Q: What does r2SCAN meta-GGA give for an N dangling bond (backed by two Si) near the interface of SiO2 on Si3N4 (model 2) (at a depth of 5.1 Å in amorphous Si₃N₄ from interface 1) (remark: one site in one model; shallow levels aren't counted)?
A: The q(E_F = E_VBM), a-Si₃N₄ is 0.00 e and the stable defect charge for the Fermi level at the bottom of the conduction band of amorphous Si₃N₄ is -1 e.